Simulation summary

Formula & Space group & Case & Functional & Result & experiment \\
\hline
CoPt3 & Pm-3m & +1.2% shear strain between [110] and [001] & LDA & DOS near E$_F$ (about ±0.2 eV) 1.359 states/eV per atom; average Fermi velocity 3.303 10⁵ m/s; near-E$_F$ spin polarization -37.93 %; maximum atom-resolved spin moment 1.724 μ_B; strain energy 0.843 meV atom⁻¹; shear stress τ 1.648 GPa & unstrained CoPt3 (L1_2 ordered, Pm-3m): ordered moment 1.64 μB (for Co, bulk, chemically ordered, polarized neutron scattering) \\
cubic ZrRuNiIn & F$\bar{4}$3m & - & optB88-vdW & DOS near E$_F$ (about ±0.2 eV) 0.758 states/eV per atom; average Fermi velocity 3.525 10⁵ m/s & - \\
tetragonal Mg$_2$ScZn & P4mm & - & HSE06 & DOS near E$_F$ (about ±0.2 eV) 0.456 states/eV per atom & - \\
cubic TaNi$_5$ & F$\bar{4}$3m & +2.4% uniaxial strain along [111] & MVS & DOS near E$_F$ (about ±0.2 eV) 0.769 states/eV per atom & - \\